Computed values

- 4H-SiC in P63mc, No. 186, interstitial F atom neighboring an interstitial F atom, 4H polytype, charge -1, spin 1/2, about Cs symmetry, nucleus: C with 4 Si at 1.85 to 1.89 Å, 2.7 Å from the atom with the most spin: DD-PBE0 on HSE06 geometries (remark: this charge is never the stable one) carbon-13 contact hyperfine coupling 9.05 MHz, anisotropic ¹³C HFC A_aniso (A∥ = A_iso + 2A_aniso) 1.81 MHz, site spin magnetisation (Voronoi-cell integration) 0.015 electrons
- diamond (C), Al at a substitutional site, charge 0, spin 1/2, about C3v symmetry, nucleus: C with 4 C at 1.53 to 1.55 Å, 2.34 Å from the atom with the most spin, mean of 3 alike: HSE06 carbon-13 contact hyperfine coupling 19.4 MHz, anisotropic ¹³C HFC A_aniso (A∥ = A_iso + 2A_aniso) 6.25 MHz, site spin magnetisation (Voronoi-cell integration) 0.043 electrons, local s-channel spin population (PAW-sphere projection) 0.004 electrons, p-projected spin magnetization within the atom's PAW sphere 0.031 electrons